Simulation summary

[PBE0-D3(BJ) on r2SCAN+rVV10 geometries] organosilicate glass (SiCOH) with one methyl group to three Si (modelled as Si30C10O55H30), reaction Si-O + H2O → Si-OH + H-O of one molecule with one Si-O bond, at one 1.63 Å bond picked for a low product, with the attacked Si bonded to 3 O and 1 C, and the leaving O to 2 Si at an angle of 151° to the bond (remark: not checked against measurements; the glass is a bond-switching model): reactant complex energy with respect to the isolated molecule and the empty glass = 0.10 eV